Computed values

ordered Ta₀.₅Nb₀.₅Co₂ (space group F-43m, No. 216) by r²SCAN → spin-wave stiffness 495 meV Å², exchange stiffness parameter 16 pJ/m